{"compound": "Sc2SnO2", "space_group": "I4/mmm", "method": "r2SCAN", "plasma frequency [eV]": 5.42, "rms Fermi velocity [×10⁵ m/s]": 10.6, "resistivity times mean free path [×10⁻¹⁶ Ω m²]": 19.7, "lowest plasma frequency [eV]": 0.57, "highest plasma frequency [eV]": 6.62, "resistivity times mean free path along best axis [×10⁻¹⁶ Ω m²]": 13.2}
{"compound": "AsSc4Se2", "space_group": "Cmcm", "method": "r2SCAN", "electrons per atom (filled shells, Se 4p)": 4.7, "band centre from the Fermi level (filled shells, Se 4p) [eV]": -5.23}